First-principles data

Task: estimate the r2SCAN result for V2C [Pbcn].
Answer: ρλ figure of merit along the worst transport axis 27.3 ×10⁻¹⁶ Ω m²

Q: What does r2SCAN give for MoZr6Te2 [P-62m]?
A: The ρλ figure of merit along the worst transport axis is 38.2 ×10⁻¹⁶ Ω m² and the spin polarization of the current is 22 %.

Q: What does r2SCAN give for Al5Au3Mg2 [Cmc2_1]?
A: The ρλ figure of merit along the worst transport axis is 44.6 ×10⁻¹⁶ Ω m².

Q: What does r2SCAN give for Y6SiS4 [Cmcm]?
A: The ρλ figure of merit along the worst transport axis is 29.1 ×10⁻¹⁶ Ω m² and the spin polarization of the current is -5 %.

Task: estimate the r2SCAN result for SnCu5La12 [Immm].
Answer: ρλ figure of merit along the worst transport axis 33.7 ×10⁻¹⁶ Ω m²

Q: What does r2SCAN give for Au5Sr [R32]?
A: The ρλ figure of merit along the worst transport axis is 24.0 ×10⁻¹⁶ Ω m².

Task: estimate the r2SCAN result for GaNi2V2 [Cmmm].
Answer: ρλ figure of merit along the worst transport axis 24.2 ×10⁻¹⁶ Ω m²

Q: What does r2SCAN give for Au4Cu2Y [I4/mmm]?
A: The ρλ figure of merit along the worst transport axis is 13.9 ×10⁻¹⁶ Ω m².

Task: estimate the r2SCAN result for CuNbGeSi [P4/nmm].
Answer: ρλ figure of merit along the worst transport axis 46.0 ×10⁻¹⁶ Ω m²

Q: What does r2SCAN give for GaRu3V2 [P4/mmm]?
A: The ρλ figure of merit along the worst transport axis is 79.8 ×10⁻¹⁶ Ω m² and the spin polarization of the current is 15 %.

Q: What does r2SCAN give for IrCa2Si3 [Fmmm]?
A: The ρλ figure of merit along the worst transport axis is 74.5 ×10⁻¹⁶ Ω m².

Q: What does r2SCAN give for PbCuEr [P6_3mc]?
A: The ρλ figure of merit along the worst transport axis is 124 ×10⁻¹⁶ Ω m².

Task: estimate the r2SCAN result for Zn5Ti3 [I4/mmm].
Answer: ρλ figure of merit along the worst transport axis 32.0 ×10⁻¹⁶ Ω m² and spin polarization of the current -3 %

Q: What does r2SCAN give for Ir4MgB4 [P4_2/n]?
A: The ρλ figure of merit along the worst transport axis is 36.6 ×10⁻¹⁶ Ω m².

Q: What does r2SCAN give for Zn2Ni3La2 [C2/m]?
A: The ρλ figure of merit along the worst transport axis is 23.1 ×10⁻¹⁶ Ω m².

Q: What does r2SCAN give for GaAuSc2 [P4/mmm]?
A: The ρλ figure of merit along the worst transport axis is 13.2 ×10⁻¹⁶ Ω m².

Task: estimate the r2SCAN result for Al9Sc2Y [P4/mmm].
Answer: ρλ figure of merit along the worst transport axis 15.2 ×10⁻¹⁶ Ω m²

Task: estimate the r2SCAN result for TbNiAl2 [Cmcm].
Answer: ρλ figure of merit along the worst transport axis 25.6 ×10⁻¹⁶ Ω m²

Q: What does r2SCAN give for In3RhMgCa [Pmma]?
A: The ρλ figure of merit along the worst transport axis is 29.5 ×10⁻¹⁶ Ω m².

Task: estimate the r2SCAN result for SrMg3Si3 [Cmcm].
Answer: ρλ figure of merit along the worst transport axis 350 ×10⁻¹⁶ Ω m²

Task: estimate the r2SCAN+rVV10 result for PdIrSr6 [C2/m].
Answer: ρλ figure of merit along the worst transport axis 59.3 ×10⁻¹⁶ Ω m²

Task: estimate the r2SCAN result for Rh6B2P [C2/m].
Answer: ρλ figure of merit along the worst transport axis 14.0 ×10⁻¹⁶ Ω m²

Q: What does r2SCAN give for CdPdEu [Pnma]?
A: The ρλ figure of merit along the worst transport axis is 21.9 ×10⁻¹⁶ Ω m² and the spin polarization of the current is -25 %.

Task: estimate the r2SCAN result for NiSiAsP2 [Cm].
Answer: ρλ figure of merit along the worst transport axis 22.8 ×10⁻¹⁶ Ω m²

Task: estimate the r2SCAN result for AlGa2PtSc3Ge2 [Amm2].
Answer: ρλ figure of merit along the worst transport axis 23.9 ×10⁻¹⁶ Ω m²

Q: What does r2SCAN give for Tc2N [P6_3/mmc]?
A: The ρλ figure of merit along the worst transport axis is 9.28 ×10⁻¹⁶ Ω m².

Q: What does r2SCAN give for BiAg2TeO6 [R-3]?
A: The ρλ figure of merit along the worst transport axis is 63.2 ×10⁻¹⁶ Ω m² and the spin polarization of the current is -12 %.

Task: estimate the r2SCAN result for Au6GeBi2 [P-3m1].
Answer: ρλ figure of merit along the worst transport axis 15.0 ×10⁻¹⁶ Ω m²

Task: estimate the r2SCAN result for BaNi4P2 [R-3m].
Answer: ρλ figure of merit along the worst transport axis 18.0 ×10⁻¹⁶ Ω m²

Task: estimate the r2SCAN result for Al8Cr4Ce [I4/mmm].
Answer: ρλ figure of merit along the worst transport axis 62.3 ×10⁻¹⁶ Ω m²

Task: estimate the r2SCAN+rVV10 result for La6IrTe5 [C2/m].
Answer: ρλ figure of merit along the worst transport axis 60.5 ×10⁻¹⁶ Ω m² and spin polarization of the current -10 %

Task: estimate the r2SCAN result for AgSc3C [I4/mcm].
Answer: ρλ figure of merit along the worst transport axis 23.7 ×10⁻¹⁶ Ω m² and spin polarization of the current 6 %